r2SCAN+rVV10 on rescaled r2SCAN geometries predicts that F bound to the N vacancy in Ti2N (P42/mnm) (F neighboring 6 Ti, incl. N vacancy formation, μ_F from HF with H2 as product, μ_N from pure N) (remark: not checked against measurements) has an E_sol (no ZPE) of 3.79 eV and a ΔE_sol (with r2SCAN ZPE correction) of 3.74 eV.

PBEsol on r2SCAN geometries gives an B atom dissolved interstitially in amorphous Ti37Al27C36 (relaxation started from the biggest holes in the network, averaged over sites) (remark: not checked against measurements; a learned potential made the glass; the glass settled further at some sites) an insertion energy relative to bulk B of -0.08 eV.

PBEsol on r2SCAN geometries predicts that interstitial Ag in Ti2CN (I41/amd) (an ordered alloy) (remark: not checked against measurements; it pushes an atom of C off its site) has an E_sol(Ag) vs. bulk Ag of 10.50 eV.

r²SCAN gives Ni in an interstitial position (Ni(i)) in WN (Pm-3m) (remark: not checked against measurements) an E_sol(Ni) vs. bulk Ni of 1.12 eV.

r2SCAN+rVV10 predicts that one HF molecule in amorphous phase of Si4O5N2 (most stable site in a single supercell, center 2.52 Å from the nearest unperturbed host atom, shortest guest–host distance d(H–O) = 1.62 Å) (remark: not checked against measurements; a learned potential made the glass; for the intact gas, which may also react with the glass) has a gas insertion energy E_ins (w.r.t. the free gas, negative for binding) of -0.67 eV and a ZPE correction to E_sol of 0.08 eV.

r2SCAN+rVV10 on r2SCAN geometries predicts that an extra Ga atom in amorphous SiOₓ with x = 1.5 (charge 0, mean over cells' lowest sites) (remark: not checked against measurements; the glass is a bond-switching model; the glass settled further in some cells) has an insertion energy relative to bulk Ga of 1.86 eV and an E_sol vs. isolated Ga atom of -1.17 eV.

r2SCAN+rVV10 gives one N2 molecule in amorphous phase of Ta2O5 (most stable site in a single supercell, center 3.24 Å from the nearest unperturbed host atom, shortest guest–host distance d(N–O) = 2.96 Å) (remark: not checked against measurements; a learned potential made the glass) a gas insertion energy E_ins (w.r.t. the free gas, negative for binding) of -0.37 eV and a ZPE correction to E_sol of 0.03 eV.

r2SCAN+rVV10 on rescaled r2SCAN geometries gives N bound to the Si vacancy in TiSi2 (Fddd) (N uptake from NH3 with H2 evolution, at a site bordered by 1 Si and 3 Ti, counting the cost of creating the vacancy by moving one Si to its elemental phase) (remark: not checked against measurements) an E_sol (no ZPE) of 2.89 eV and a ΔE_sol (with r2SCAN ZPE correction) of 2.45 eV.